Computed values

At the DFT-PBE level, PbAl2HfO6 (I-42m) shows a hole effective mass mh* harmonically averaged over directions of 0.756 mₑ.